## SiMe2Cl2 adsorbed on bare W(110), intact molecule, surface coverage 0.88 nm^-2
r2SCAN+rVV10 results
remark: at best metastable, as a reacted form is lower in r2SCAN+rVV10
minimum Cl-W distance between adsorbate Cl and surface W: 2.73 Å
largest change in Si–Cl bond distance upon adsorption: 0.033 Å
largest change in Si–C bond distance upon adsorption: -0.011 Å